With PBEsol on HSE06 geometries, we obtain for tantalum on a lattice site in diamond-cubic Ge (at the measured lattice, charge -1, spin 1, about Td symmetry, nucleus: Ge with 3 Ge at 2.44 Å and 1 Ta at 2.52 Å, 2.52 Å from the atom with the most spin, mean of 4 alike) (remark: the isotropic part lacks core polarization) an isotropic ⁷³Ge hyperfine constant of 11.9 MHz and a b(⁷³Ge) (hyperfine tensor with A∥ = a + 2b) of 0.27 MHz.
With r²SCAN on HSE06 geometries, we obtain for iridium at the germanium position in rutile GeO$_2$ (charge +1, spin 1, about D2h symmetry, nucleus: Ge with 6 O at 1.85 to 1.92 Å, 2.94 Å from the atom with the most spin, mean of 2 alike) (remark: the isotropic part lacks core polarization) an isotropic ⁷³Ge hyperfine constant of 4.14 MHz and a b(⁷³Ge) (hyperfine tensor with A∥ = a + 2b) of 0.06 MHz.